DFT results

Compound & Space group & Case & Functional & Remark & Result \\
\hline
tetragonal Ba2HfNbO6 & I4/mmm & - & DFT (PBEsol) & - & DOS near E$_{F}$ (about ±0.4 eV) 0.228 states/eV per atom \\
Hg3ZnSe4 & I-42m & neutral Hg vacancy (site 2 of 2), 32-atom cell & HSE06 hybrid DFT & - & calculated width of the largest electronic gap close to E$_{F}$ 0.676 eV; calculated HOMO-LUMO gap 0.000 eV \\
CaSc4Pd5 & - & (110) film, about 9 Å thick (on the ordered crystal's own axes) & HSE06 hybrid DFT & - & calculated band gap 0.0 eV \\
FeSi-type RuSi & P2$_{1}$3, cubic & Zn on the Si site, 1 out of 16 & DFT (PBEsol) & - & calculated HOMO-LUMO gap 0.000 eV \\
SrAgCuSi2 & I-4m2 & Zn substituting for Ag, 1 in 5 & r²SCAN+SOC & - & DOS near E$_{F}$ (about ±0.4 eV) 0.294 states/eV per atom \\
Ca2Pt3Zn & R-3m & neutral N interstitial, 24-atom cell & vdW-DF-cx & - & DOS near E$_{F}$ (about ±0.4 eV) 0.355 states/eV per atom \\
rhombohedral Fe$_{2}$TlSnO$_{6}$ & R3, rhombohedral & Mn on the Fe site (site 2 of 2), 1 out of 8 & r2SCAN meta-GGA & - & cell length a 5.364 Å; c-axis length 14.22 Å; ⟨d$_{NN}$⟩ (dopant site, 6-fold coordination) 2.167 Å; lattice volume change on a per-atom basis 0.347 % \\
CaZn2GaAl & Imm2 & (100) surface, 10.2 Å film & HSE06 hybrid DFT & doubtful: it includes the strain energy of another functional's geometry & surface energy per unit area 1.1 J/m2 \\